Simulation summary

| Crystal | Symmetry | Case | Method | Remark | Result |
|---|---|---|---|---|---|
| CBr2OS | P21/c | - | r2SCAN+D3(BJ) | - | static relative permittivity 4.2 |
| LaTaO4 | I4_1/a | under an applied pressure of 20 GPa | HSE06 | - | theoretical min. direct gap 6.228 eV |
| YWO4 | Cmmm | - | MACE-MPA-0 (machine-learned potential) | - | bulk modulus B 169 GPa |
| RuNi3Ge2Si2 | Amm2 | - | r2SCAN | - | longest Ge bond length in the first coordination shell 2.784 Å |
| LiTiPtGa | F-43m | - | PBEsol | - | effective mass of electrons 0.75 m0 |
| Sn2LaTaO6 | R-3 | - | PBEsol | - | effective mass of electrons 0.47 m0 |
| C16H6F4N2O2 | P2_1/c | under an applied pressure of 4 GPa | r2SCAN+D3(BJ)-ATM | - | effective mass of electrons 3.89 m0 |
| NbCrN | P4/nmm | +1% uniaxial strain along [110], other dimensions held | r2SCAN | - | average nearest-neighbor distance ⟨d_NN⟩ 2.078 Å; smallest first-neighbour distance of niobium 2.146 Å; longest Nb bond length in the first coordination shell 2.327 Å |
| RbY2TlSe4 | P-6m2 | +2% biaxial strain in the (11-20) plane | PBEsol | doubtful | effective mass of electrons 0.68 m0 |
| NbCoSe2 | P-4m2 | (001)-plane biaxial strain: +3.6%, cell clamped out of plane | vdW-DF-cx | - | density of states within about 0.2 eV of the Fermi energy 0.828 states/eV per atom; average v_F 1.618 10⁵ m/s; spin polarization near the Fermi level -2.31 %; maximum site-projected spin moment 0.623 Bohr magnetons; strain-induced change in total energy 27.21 meV/atom; average in-plane stress (tensile positive) 5.233 GPa |
| CaMgGe2P4 | I-4 | - | LDA | - | effective mass of electrons 0.18 m0 |
| Bi3S3O2 | I4/mmm | at 3 GPa | evGW@r2SCAN | - | theoretical electronic band gap 0.69 eV |
| W4ReMo3Sn4 | Amm2 | (100)-plane biaxial strain: +1.5%, cell clamped out of plane | r2SCAN | - | theoretical electronic band gap 0.00 eV |
| Mg2HfIn | P4/mmm | - | PBEsol | - | volume per atom 20.6 Å³ per atom |
| CuSe2Br6 | P-1 | under an applied pressure of 1 GPa | rev-vdW-DF2 | - | density of states within about 0.2 eV of the Fermi energy 0.383 states/eV per atom |
| Mn2Co4AlGe | R-3m | - | optPBE-vdW | - | magnetic moment per atom 1.13 μB/atom |